First-principles data

formula	symmetry	functional	bulk modulus [GPa]
AlB2N2P	P3m1	PET-OMat-S (machine-learned potential)	195